Computed values

[GGA-PBEsol] Fe2 Ir8 Ru1 (space group C2/m, no. 12) (remark: not the ground state): volumetric mass density = 19.59 g cm⁻³, mean nearest-neighbor separation = 2.647 Å, lattice parameter along the a axis = 8.437 Å, lattice parameter b = 3.779 Å, lattice constant c = 9.649 Å, ∠(a, c) of the conventional cell = 105.3 degrees
[r²SCAN] Cd2 Mg1 O8 Zn5 (space group Pm, no. 6): volumetric mass density = 5.672 g cm⁻³, mean nearest-neighbor separation = 1.992 Å, lattice parameter along the a axis = 5.754 Å, lattice parameter b = 3.294 Å, lattice constant c = 11.02 Å, ∠(a, c) of the conventional cell = 99.50 degrees
[GGA-PBEsol] Ce1 Co1 La1 N1 Ni1 (space group Imma, no. 74): volumetric mass density = 7.769 g cm⁻³, mean nearest-neighbor separation = 2.317 Å, lattice parameter along the a axis = 7.024 Å, lattice parameter b = 7.081 Å, lattice constant c = 7.060 Å, mean nearest-neighbour (NN) distance of lanthanum for a coordination number of 2 = 2.568 Å
[r²SCAN] Ti5Se3S (space group Cm): volumetric mass density = 5.277 g cm⁻³, mean nearest-neighbor separation = 2.536 Å, lattice parameter along the a axis = 13.59 Å, lattice parameter b = 3.461 Å, lattice constant c = 9.524 Å, ∠(a, c) of the conventional cell = 134.4 degrees
[HSE] Cd3 Mg3 Se5 Te1 (space group Cm, no. 8): volumetric mass density = 4.495 g cm⁻³, mean nearest-neighbor separation = 2.610 Å, lattice parameter along the a axis = 14.32 Å, lattice parameter b = 4.338 Å, lattice constant c = 12.24 Å, ∠(a, c) of the conventional cell = 115.0 degrees
[r²SCAN] As1 Ba4 F4 P3 Ru4 (space group I4mm, no. 107): volumetric mass density = 6.285 g cm⁻³, mean nearest-neighbor separation = 2.477 Å, lattice parameter along the a axis = 5.823 Å, lattice constant c = 18.66 Å, mean nearest-neighbour (NN) distance of phosphorus for a coordination number of 4 = 2.330 Å, mean nearest-neighbour (NN) distance of arsenic for a coordination number of 4 = 2.445 Å
[r²SCAN] As2 Fe5 Sb2 (space group Imm2, no. 44): volumetric mass density = 7.626 g cm⁻³, mean nearest-neighbor separation = 2.474 Å, lattice parameter along the a axis = 3.913 Å, lattice parameter b = 10.50 Å, lattice constant c = 7.126 Å, mean nearest-neighbour (NN) distance of antimony for a coordination number of 7 = 2.686 Å
[GGA-PBEsol] O3 V1 Zn1 (space group Cmcm, no. 63): volumetric mass density = 3.928 g cm⁻³, mean nearest-neighbor separation = 1.816 Å, lattice parameter along the a axis = 5.252 Å, lattice parameter b = 10.19 Å, lattice constant c = 5.194 Å, mean nearest-neighbour (NN) distance of zinc for a coordination number of 5 = 2.034 Å
[r²SCAN] Ti4Mn2Rh4Au2Al3Ga (space group Fmm2): volumetric mass density = 9.214 g cm⁻³, mean nearest-neighbor separation = 2.597 Å, lattice parameter along the a axis = 8.478 Å, lattice parameter b = 8.493 Å, lattice constant c = 12.59 Å, mean nearest-neighbour (NN) distance of gallium for a coordination number of 13 = 2.781 Å
[r²SCAN] As3 In5 Sn1 Te1 (space group P1, no. 1): volumetric mass density = 5.508 g cm⁻³, mean nearest-neighbor separation = 2.695 Å, lattice parameter along the a axis = 6.324 Å, lattice parameter b = 7.715 Å, lattice constant c = 7.746 Å, mean nearest-neighbour (NN) distance of arsenic for a coordination number of 4 = 2.665 Å
[r2SCAN+D3(BJ)] TiSe (space group Cmme): volumetric mass density = 5.827 g cm⁻³, mean nearest-neighbor separation = 2.587 Å, mean nearest-neighbour (NN) distance of selenium for a coordination number of 5 = 2.602 Å
[r²SCAN] Ag1 Se2 Y1 (space group P2/m, no. 10): volumetric mass density = 5.594 g cm⁻³, mean nearest-neighbor separation = 2.696 Å, lattice parameter along the a axis = 6.951 Å, lattice parameter b = 4.191 Å, lattice constant c = 7.230 Å, ∠(a, c) of the conventional cell = 90.68 degrees [measured: Ag1 Se2 Y1 (orthorhombic, AgErSe2 type, P212121): density = 5.79 g/cm³ (X-ray density)]
[r²SCAN] Au1 Cu3 Li1 Zr1 (space group R3m, no. 160): volumetric mass density = 8.972 g cm⁻³, mean nearest-neighbor separation = 2.623 Å, lattice parameter along the a axis = 4.941 Å, lattice constant c = 12.76 Å, mean nearest-neighbour (NN) distance of copper for a coordination number of 6 = 2.500 Å, mean nearest-neighbour (NN) distance of gold for a coordination number of 6 = 2.560 Å
[r²SCAN] Ge4 Pb1 (space group Imm2, no. 44): volumetric mass density = 6.321 g cm⁻³, mean nearest-neighbor separation = 2.510 Å, lattice parameter along the a axis = 4.174 Å, lattice parameter b = 21.07 Å, lattice constant c = 5.946 Å, mean nearest-neighbour (NN) distance of germanium for a coordination number of 4 = 2.545 Å
[r²SCAN] Fe2PtNi5 (space group Pbam): volumetric mass density = 10.78 g cm⁻³, mean nearest-neighbor separation = 2.474 Å, lattice parameter along the a axis = 5.093 Å, lattice parameter b = 10.16 Å, lattice constant c = 3.573 Å, mean nearest-neighbour (NN) distance of platinum for a coordination number of 12 = 2.572 Å
[r²SCAN] Ir1 Ni16 Rh3 W4 (space group P-43m, no. 215): volumetric mass density = 12.94 g cm⁻³, mean nearest-neighbor separation = 2.442 Å, lattice parameter along the a axis = 6.536 Å, mean nearest-neighbour (NN) distance of rhodium for a coordination number of 16 = 2.740 Å, mean nearest-neighbour (NN) distance of iridium for a coordination number of 16 = 2.739 Å
[r²SCAN] In3 Mg1 Nb6 Zn2 (space group I4mm, no. 107): volumetric mass density = 8.086 g cm⁻³, mean nearest-neighbor separation = 2.846 Å, lattice parameter along the a axis = 4.101 Å, lattice constant c = 25.81 Å, mean nearest-neighbour (NN) distance of indium for a coordination number of 12 = 3.008 Å, mean nearest-neighbour (NN) distance of magnesium for a coordination number of 12 = 3.014 Å
[GGA-PBEsol] Br6 K1 Rb1 Re1 (space group F-43m, no. 216) (remark: not the ground state): volumetric mass density = 4.691 g cm⁻³, mean nearest-neighbor separation = 2.763 Å, lattice parameter along the a axis = 10.38 Å, mean nearest-neighbour (NN) distance of rubidium for a coordination number of 12 = 3.671 Å, mean nearest-neighbour (NN) distance of potassium for a coordination number of 12 = 3.671 Å
[r²SCAN] In2 Pd6 Sb1 Sn1 (space group Pmm2, no. 25): volumetric mass density = 9.748 g cm⁻³, mean nearest-neighbor separation = 2.677 Å, lattice parameter along the a axis = 4.430 Å, lattice parameter b = 5.567 Å, lattice constant c = 7.658 Å, mean nearest-neighbour (NN) distance of palladium for a coordination number of 11 = 2.857 Å
[HSE] Al1 Cs2 H5 (space group P4/mmm, no. 123): volumetric mass density = 3.122 g cm⁻³, mean nearest-neighbor separation = 2.080 Å, lattice parameter along the a axis = 6.390 Å, lattice constant c = 3.879 Å, mean nearest-neighbor distance dNN(H) = 1.772 Å
[r²SCAN] ordered Al1.5In0.5O3 (space group Cm, no. 8): volumetric mass density = 4.594 g cm⁻³, mean nearest-neighbor separation = 1.816 Å, lattice parameter along the a axis = 12.25 Å, lattice parameter b = 3.038 Å, lattice constant c = 5.813 Å, ∠(a, c) of the conventional cell = 102.9 degrees
[r2SCAN+D3(BJ)] TiHfZrTaSe8 (space group P2/m): volumetric mass density = 6.615 g cm⁻³, mean nearest-neighbor separation = 2.621 Å, lattice parameter along the a axis = 6.316 Å, lattice parameter b = 3.645 Å, lattice constant c = 12.32 Å, ∠(a, c) of the conventional cell = 90.06 degrees
[r²SCAN] Be2HgZnTe2Se2 (space group Cm): volumetric mass density = 5.976 g cm⁻³, mean nearest-neighbor separation = 2.420 Å, lattice parameter along the a axis = 28.19 Å, lattice parameter b = 4.057 Å, lattice constant c = 6.994 Å, ∠(a, c) of the conventional cell = 104.3 degrees
[r²SCAN] LaYSn2 (space group Pm): volumetric mass density = 6.435 g cm⁻³, mean nearest-neighbor separation = 3.128 Å, mean nearest-neighbour (NN) distance of lanthanum for a coordination number of 7 = 3.328 Å, mean nearest-neighbour (NN) distance of yttrium for a coordination number of 7 = 3.317 Å
[r²SCAN] Cu4 Pd1 Pt3 (space group Im-3m, no. 229): volumetric mass density = 14.72 g cm⁻³, mean nearest-neighbor separation = 2.588 Å, lattice parameter along the a axis = 5.976 Å, mean nearest-neighbour (NN) distance of palladium for a coordination number of 8 = 2.588 Å, mean nearest-neighbour (NN) distance of platinum for a coordination number of 8 = 2.588 Å
[HSE] lanthanum niobate (space group Cmc21, no. 36): volumetric mass density = 6.024 g cm⁻³, mean nearest-neighbor separation = 2.007 Å, lattice parameter along the a axis = 3.923 Å, lattice parameter b = 14.68 Å, lattice constant c = 5.663 Å, mean nearest-neighbour (NN) distance of niobium for a coordination number of 6 = 1.985 Å [measured: LaNbO4 (monoclinic, C2/c): density = 5.906 g/cm³ (powder, X-ray density, XRD unit cell)]
[r²SCAN] B3 C1 V2 W2 (space group Cm, no. 8): volumetric mass density = 11.20 g cm⁻³, mean nearest-neighbor separation = 2.028 Å, lattice parameter along the a axis = 6.231 Å, lattice parameter b = 5.995 Å, lattice constant c = 4.367 Å, ∠(a, c) of the conventional cell = 110.9 degrees
[r²SCAN] Ru7 Ta5 (space group P-3m1, no. 164): volumetric mass density = 14.19 g cm⁻³, mean nearest-neighbor separation = 2.634 Å, lattice parameter along the a axis = 5.189 Å, lattice constant c = 8.092 Å, mean nearest-neighbour (NN) distance of tantalum for a coordination number of 6 = 2.878 Å
[r²SCAN] V2Pd3Au3 (space group Fmmm): volumetric mass density = 13.23 g cm⁻³, mean nearest-neighbor separation = 2.798 Å, lattice parameter along the a axis = 7.849 Å, lattice parameter b = 7.980 Å, lattice constant c = 8.112 Å, mean nearest-neighbour (NN) distance of palladium for a coordination number of 12 = 2.822 Å
[HSE] Ca2 O8 Sr1 V2 (space group C2/m, no. 12): volumetric mass density = 3.786 g cm⁻³, mean nearest-neighbor separation = 1.856 Å, lattice parameter along the a axis = 9.913 Å, lattice parameter b = 5.527 Å, lattice constant c = 7.003 Å, ∠(a, c) of the conventional cell = 114.6 degrees
[r²SCAN] Cl12 K1 Na1 Tc2 (space group R-3m, no. 166): volumetric mass density = 2.788 g cm⁻³, mean nearest-neighbor separation = 2.421 Å, lattice parameter along the a axis = 9.182 Å, lattice constant c = 16.72 Å, mean nearest-neighbour (NN) distance of potassium for a coordination number of 12 = 3.606 Å, mean nearest-neighbour (NN) distance of sodium for a coordination number of 12 = 3.258 Å
[GGA-PBEsol] Au2Ag8InSn (space group P-1): volumetric mass density = 11.78 g cm⁻³, mean nearest-neighbor separation = 2.859 Å, lattice parameter along the a axis = 5.077 Å, lattice parameter b = 6.435 Å, lattice constant c = 7.122 Å, mean nearest-neighbour (NN) distance of indium for a coordination number of 12 = 2.918 Å